First-principles data

* Sr3ScTi2O9 (P-3m1, No. 164): HSE calculated band gap Eg 0.00 eV
* La2Ag3Ga4Al (P-4m2, No. 115): r²SCAN Fermi-level DOS projected onto La 5d orbitals (per eV per La atom) 0.75, Fermi-level DOS projected onto La 4f orbitals (per eV per La atom) 0.089, Fermi-level DOS projected onto Ag 4d orbitals (per eV per Ag atom) 0.077, Fermi-level DOS projected onto Ga 4s orbitals (per eV per Ga atom) 0.034, Fermi-level DOS projected onto Ga 4p orbitals (per eV per Ga atom) 0.37, Fermi-level DOS projected onto Al 3p orbitals (per eV per Al atom) 0.15
* TiNb2Al2 (P4/mbm, No. 127): r²SCAN ρλ along the worst axis 29.2 ×10⁻¹⁶ Ω m²
* Ca4PNSe (Cmcm, No. 63): r²SCAN slope of Eg versus pressure -46.2 meV/GPa, calculated V(dE_g/dV) 2.78 eV, calculated direct-gap volume deformation potential aV 2.44 eV, incompressibility K 60.2 GPa
* rubidium carnallite (RbMgCl3·6H2O): r²SCAN electron effective mass 0.48 m_0
* NiRh2Zn (I-4m2, No. 119): r²SCAN optical reflectivity R at 450 nm 69 %, optical reflectivity R at 550 nm 71 %, optical reflectivity R at 633 nm 67 %, optical reflectivity R at 650 nm 67 %
* Ra2YbSnO6 (Fm-3m): r²SCAN plasma frequency ωp 0.45 eV, vF,rms 0.80 ×10⁵ m/s, ρ0 × λ 208 ×10⁻¹⁶ Ω m²
* MnRh3Al4 (Pmmm, No. 47): r²SCAN Fermi-level DOS projected onto Mn 3d orbitals (per eV per Mn atom) 0.75, Fermi-level DOS projected onto Rh 4d orbitals (per eV per Rh atom) 0.38, Fermi-level DOS projected onto Al 3p orbitals (per eV per Al atom) 0.17
* La6RhZn (I4/mmm, No. 139): r²SCAN Fermi-level DOS projected onto La 5d orbitals (per eV per La atom) 0.84, Fermi-level DOS projected onto La 4f orbitals (per eV per La atom) 0.10, Fermi-level DOS projected onto Rh 4d orbitals (per eV per Rh atom) 0.47, Fermi-level DOS projected onto Zn 3d orbitals (per eV per Zn atom) 0.010
* TiNi12Si3 (P4/mmm, No. 123): r²SCAN mean Ti Bader volume 8.7 Å³, mean Ni Bader volume 10.8 Å³, mean Si Bader volume 10.8 Å³
* Zn11Sn (I41/amd): r²SCAN avg. Bader charge (Zn) -0.04 e, avg. Bader charge (Sn) 0.40 e
* SrLaAg2 (P4/mmm): r²SCAN unscreened free-carrier plasma energy ħω_p 4.26 eV, minimum Drude plasma frequency over polarization directions 3.58 eV, energy of the lowest plasmon mode 10.50 eV, plasmonic figure of merit −ε′/ε″ at 633 nm 0.43, solar absorptance at zero transmittance 42 %, light transmittance τv of a 10 nm layer 46 %
* LaAu3 (Fm-3m, No. 225): r²SCAN occupation n_5d per La atom 2.3, centroid of the occupied La 5d PDOS (EF = 0) -3.37 eV, occupation n_4f per La atom 0.2, centroid of the occupied La 4f PDOS (EF = 0) -2.93 eV, occupation n_5d per Au atom 9.7, centroid of the occupied Au 5d PDOS (EF = 0) -4.44 eV
* CoPt2 (I41/amd, No. 141): r²SCAN ρλ along the worst axis 14.0 ×10⁻¹⁶ Ω m², current spin polarization 37 %
* FeCm4OS6 (P63mc, No. 186): r²SCAN Fe magnetic moment -3.38 μB
* Mo13Mn3 (Amm2): r²SCAN occupation n_4d per Mo atom 5.2, centroid of the occupied Mo 4d PDOS (EF = 0) -2.73 eV, occupation n_3d per Mn atom 5.6, centroid of the occupied Mn 3d PDOS (EF = 0) -2.80 eV
* Ba2CuIrO6 (I4/mmm), 193Ir Mössbauer spectrum: r²SCAN Ir Mössbauer isomer shift with respect to iridium metal 0.61 mm/s
* KNa2O(OH) (I4mm): r²SCAN energy above hull (E_hull) 41 meV atom⁻¹, E_coh per atom 3.19 eV/atom, ρ 2.47 g/cm³
* Sc3Ru3GeSi2 (P-62m, No. 189): r²SCAN plasma frequency ωp 2.68 eV, vF,rms 3.65 ×10⁵ m/s, ρ0 × λ 28.2 ×10⁻¹⁶ Ω m², lowest Drude plasma frequency 0.87 eV, largest principal value of ωp 4.47 eV, ρλ along the most favorable axis 10.1 ×10⁻¹⁶ Ω m²
* CaTaIr2Al (I-4m2, No. 119): r²SCAN average interband ε₂ between 800 and 2500 nm 30
* K2P3 (Fddd, No. 70): r2SCAN+rVV10 slope of Eg versus pressure -0.3 meV/GPa, calculated V(dE_g/dV) 0.01 eV, calculated direct-gap volume deformation potential aV -0.01 eV, incompressibility K 20.6 GPa
* YMg2Au8 (C2/m): r²SCAN minimum Mg–Au interatomic distance 2.80 angstrom, minimum Y–Au interatomic distance 2.96 angstrom
* Ba5Rh3 (P63/mcm, No. 193): r²SCAN ρλ along the worst axis 45.3 ×10⁻¹⁶ Ω m²
* Ca3LaSb3 (P213, No. 198): r2SCAN+rVV10 electron density-of-states effective mass 7.9 m_0, NC (300 K) 5.6e+20 per cm³, ΔE to next CB 0.00 eV, effective mass of holes 0.36 m_0, valence band DOS mass 0.69 m_0, Nv at 300 K 1.4e+19 per cm³
* Ba2MnTaO6 (I4/mmm, No. 139): r2SCAN+U (remark: Some of its fitted couplings may be false, so none of these values can be relied on) avg. spin mag. moment per Mn (own + induced) 4 μB
* Mg14CoVO16 (P4/mmm, No. 123): r2SCAN+U atomic volume 9.4 Å3/atom
* Sc2VPt9 (P4/mmm, No. 123): r²SCAN plasma frequency ωp 3.88 eV, vF,rms 3.69 ×10⁵ m/s, ρ0 × λ 13.8 ×10⁻¹⁶ Ω m², lowest Drude plasma frequency 3.23 eV, largest principal value of ωp 4.17 eV, ρλ along the most favorable axis 12.0 ×10⁻¹⁶ Ω m²
* Lu3Ir2Ge3 (Cmcm, No. 63): r²SCAN DOS(EF) 0.34 per eV per atom
* Ni3Rh4 (Cm, No. 8): r²SCAN elastic tensor component C46 -3.7 GPa
* MnSnGe2Br8 (P-1, No. 2): r2SCAN+U+rVV10 max. atomic-sphere spin moment ms 4.53 μB
* PbHg2UO6 (R-3, No. 148): r²SCAN electron density-of-states effective mass 21 m_0, NC (300 K) 2.5e+21 per cm³, ΔE to next CB 0.12 eV, effective mass of holes 2.1 m_0, valence band DOS mass 5.1 m_0, Nv at 300 K 2.9e+20 per cm³
* MgFe2P2 (I4/mmm, No. 139): r²SCAN main component Vzz of the EFG tensor at P 3.18 ×10²¹ V/m², asymmetry parameter of the electric field gradient at P 0.02